Crystal & System & Functional & Remark & Result \\
\hline
the gas-phase reaction MnCp2 + NH3 → MnCp(NH2) + CpH & - & ωB97M-V//PBE0-D3(BJ) & not checked against measurements; a ground state's spin is unsure & reaction enthalpy at 298 K 79.9 kJ/mol; Gibbs energy of reaction at 298 K and 1 bar 75 kJ/mol; Gibbs energy of reaction at 500 K and 1 bar 71 kJ/mol; Gibbs energy of reaction at 700 K and 1 bar 66 kJ/mol \\
gaseous WF4Cl & name: chlorotetrafluorotungsten & ωB97X-D3(BJ) & - & largest F-W-F angle 176 degrees \\